Computed values

## 3R-AlCuO₂
PBEsol+DMFT results
theoretical bandgap: 4.01 eV

## AlNiSc (space group #194)
r²SCAN results
formation energy from the elements: -0.57 eV/atom

## NiCuIn (space group F-43m)
WC results
average DOS within approximately ±0.2 eV of the Fermi level: 0.521 states/eV per atom
mean carrier speed at the Fermi energy: 7.245 10⁵ m/s

## anti-B-sesquioxide-type Mg₃N₂
GGA-PBEsol results
remark: without LO-TO splitting
highest Γ-point phonon frequency: 663 cm^-1

## Ni3AgN (space group Pm-3m), +3% biaxial strain in the (001) plane, other dimensions held
TM results
magnetization M: 0.19 μB per atom

## Zr2Zn3In (space group Pmm2)
AM05 results
average DOS within approximately ±0.2 eV of the Fermi level: 0.539 states/eV per atom

## Hg₂MgPb₂S₅ (space group #44)
r2SCAN+SOC results
theoretical E_g^dir: 1.088 eV

## BeMgSe₂ (space group #122)
r²SCAN results
a-axis lattice constant: 5.645 angstrom
lattice constant c: 10.71 angstrom
crystallographic density D_x: 3.722 g/cc
average nearest-neighbor distance: 2.336 angstrom
average distance from Mg to its 4 nearest neighbors: 2.565 angstrom